{"compound": "monoclinic HfO2", "space_group": "P2_1/c", "system": "interstitial S diffusion, path: the lowest for long-range travel within one plane, charge +2", "method": "DFT (PBEsol)", "remark": "a rival form or path lies close; not checked against measurements", "volume of migration, defined as +∂Em/∂p [Å^3]": 11.5, "dE_m/dε for in-plane biaxial strain, (001) plane (ε > 0 in tension) [meV/%]": 69, "slope of the hopping barrier versus tensile strain for uniaxial loading along [100] [meV/%]": -55}
{"compound": "hydroxyl-terminated α-Al2O3(0001) (15.3 μ-OH/nm²)", "system": "band of the O-H stretch of OH bonded to two Al (the lower in wavenumber of 2 such; 4 modes per cell) at the reacting site before the step O-H* + MoOCl4 → O-MoOCl3* + HCl, lateral cell size 1.4 nm²", "method": "DFT (PBEsol)", "average length of the bonds undergoing the stretching vibration [angstrom]": 0.973}